Computed values

When an O atom (bonded to 2 In and 1 Ga; 2.95 Å from the defect) at interstitial H (charge -1; as a hydroxyl; nearest metals In at 2.6 Å, In at 2.6 Å, Ga at 2.7 Å, Ga at 2.8 Å and In at 2.8 Å) in a-InGaZnO$_{4}$ at a low density of 5.24 g/cm³ is calculated with r²SCAN (remark: such values missed their lab check; a learned potential made the glass; metals trap two of the electrons, and in HSE06 such forms are almost never as stable as charge +1), the ¹⁷O C_Q is 3.52 MHz and the asymmetry η$_{Q}$ of the quadrupole coupling tensor is 0.72.